We ran r2SCAN on Cu₈O₇ in #8 and found that its net spin moment is 0.00 Bohr magnetons per atom.
We ran r2SCAN and HSE06 on Sr₂Cu(SeO₃)₃ in #2 and found that its frequency of the strongest IR mode is 653 cm⁻¹, its maximum IR mode intensity is 1026 km/mol, its total IR intensity is 6992 km/mol and its highest polar LO phonon frequency is 841 cm⁻¹.
When CuZn₂F₈ in #12 (for T = 300 K) is calculated with r2SCAN (remark: metallic, and in good metals electrons carry most of the heat; the lattice part leaves out scattering by electrons, so may be too high), the phonon thermal conductivity in the a direction inside one 100 nm grain is 2.0 W/m-K, the lattice thermal conductivity κ_L of an individual 100 nm crystallite along the b axis is 3.1 W/m-K and the κ_L ∥ c (within one 100 nm grain) is 1.4 W/m-K.
We ran r2SCAN on Mg₂PN₃ in #36 and found that its thermal expansion coefficient along the a axis at 300 K is 4.6 ×10⁻⁶ K⁻¹, its thermal expansion coefficient along the b axis at 300 K is 5.7 ×10⁻⁶ K⁻¹ and its c-axis CTE at 300 K is 4.7 ×10⁻⁶ K⁻¹.
We ran r2SCAN on yttrium(III) sulfide in #62 and found that its dimensionless Fröhlich coupling strength for electrons is 1.05, its electron polaron binding energy is 42 meV, its polaron effective mass m*_p (electron) is 0.57 m_e, its Fröhlich polaron coupling constant for holes is 1.30, its hole polaron stabilization energy is 52 meV and its hole polaron effective mass is 0.86 m_e.
We ran r2SCAN on HfFe₆Ge₆ in #191 and found that its average phonon frequency of the Hf atoms is 111 cm⁻¹, its average phonon frequency of the Fe atoms is 220 cm⁻¹ and its average phonon frequency of the Ge atoms is 170 cm⁻¹.
When MgZnSn₂As₄ in #82 is calculated with HSE06+SOC, the thermopower of the undoped material at 600 K assuming DOS-proportional scattering is -766 μV/K and the thermopower of the undoped material at 900 K assuming DOS-proportional scattering is -502 μV/K.
We ran r2SCAN+SOC on Ag₂CdSiTe₂Se₂ in #42 (remark: The undoped crystal's own electrons and holes change the coefficient by 10 μV/K or more up to 10¹⁸ per cm³ at 600 K and up to 10¹⁹ at 900 K, and the second set's often at heavier doping and lower temperature too. Those values, of which some even have their sign reversed, hang on the gap, and on giving electrons and holes the same relaxation time. r2SCAN usually makes a gap too narrow. HSE06 gives these bands a gap of 0.91 eV) and found that its intrinsic electron or hole concentration at 300 K is 8.9e+14 per cm³, its intrinsic electron or hole concentration at 600 K is 2.3e+17 per cm³ and its intrinsic electron or hole concentration at 900 K is 2.1e+18 per cm³.
We ran r2SCAN and r2SCAN+rVV10 on ordered Ga₀.₅Al₀.₅Sb in #122 (remark: signs depend on the cell's orientation) and found that its electronic EO coefficient r63^el is -3.68 pm/V and its electronic EO coefficient r41^el is -3.71 pm/V.
When MoP₂O₈ in #18 is calculated with HSE06, the optical dielectric constant is 2.87, the real part of the refractive index is 1.69, the birefringence is 0.072, the sub-gap reflectivity R is 0.066 and the electronic part of the polarisability (α_el) is 12.5 Å³ per formula unit.
We ran r2SCAN+U on CuFeAlO4 in P4122 (remark: may be too low, without LO-TO splitting) and found that its frequency of the highest phonon mode is 694 cm⁻¹.
When BaTaF₇ in #11 is calculated with r2SCAN, the average phonon frequency of the Ba atoms is 100 cm⁻¹, the average phonon frequency of the Ta atoms is 197 cm⁻¹ and the average phonon frequency of the F atoms is 314 cm⁻¹.